Calculated properties

formula; case; functional; remark; avg. ICOHP (O–Cu back bonds, intact), before modification, surface O binding 1 added H [eV]; final-state average ICOHP of the unbroken back bonds to Cu of surface O atoms having 1 added H neighbours [eV]
initially bare Cu2O(111) surface at HBr coverage of 9.7 nm⁻²; 1.24 nm² slab cell; r2SCAN+rVV10; "a rebuilt layer, which a real surface needn't reach; from a provisional projection"; -3.25; -2.51